Simulation summary

Task: estimate the r2SCAN+rVV10//rev-vdW-DF2 result for the reaction Al(N(CH3)2)(Cp)* → Al(Cp)* + N(CH3)2* on Al/Cu-terminated θ-CuAl2(101) (remark: this method puts whole depositions too far uphill).
Answer: reaction energy with each species adsorbed separately 0.07 eV

Task: estimate the r2SCAN+rVV10//rev-vdW-DF2 result for the surface step MoF5* + SiCl3* → MoF4* + SiCl3F* on the silicon-terminated (110) face of Mo5Si3 (remark: this method puts whole depositions too far uphill).
Answer: reaction energy with each species adsorbed separately 0.54 eV

Task: estimate the rev-vdW-DF2 result for the reaction N2H4* → 2 NH2* on Mo(110) precovered with 3.6 PF3 per nm² (1.12 nm² cell) (remark: not checked against measurements).
Answer: reaction energy with each species adsorbed separately -2.30 eV

Q: What does RPBE//rev-vdW-DF2 give for *Mo(HBr)NBr3 → *MoNBr3 + *HBr on β-Mo2N(001) (Mo/N-terminated) (remark: this method puts whole depositions too far uphill)?
A: The reaction energy with each species adsorbed separately is -0.07 eV.